DFT results

Compound, Space group, Case, Functional, Remark, Result
orthorhombic Ga4NP2As, Pmm2, lattice parameters set to Ga4NP2Sb values, DFT-HSE06, without LO-TO splitting, highest phonon wavenumber at q = 0 (without LO–TO splitting) 451 cm^-1
rhombohedral In4AlPSb4, R3m, lattice parameters set to Ga4AlPSb4 values, DFT-HSE06, doubtful, theoretical minimum direct band gap 0.287 eV